Calculated properties

With RPBE, we obtain for S on the Sc site at the Σ11 (113)[1-10] symmetric tilt grain boundary in L1_2 Al3Sc (A = 1.11 nm² per solute) (remark: not checked against measurements; the solute relaxes over 1 Å off that site) an E_seg at the most stable segregation site, relative to a substitutional site in bulk Al3Sc (negative if bound) of -1.43 eV.